First-principles data

crystal & symmetry & functional & result \\
\hline
BiF$_{5}$ & I4/m, no. 87 & HSE & theoretical bandgap energy 4.08 eV \\
Ba4Mg(CN2)4F2 & P21/c & HSE & theoretical smallest direct gap 4.98 eV; bandgap calculated with spin–orbit coupling (SOC) 4.96 eV \\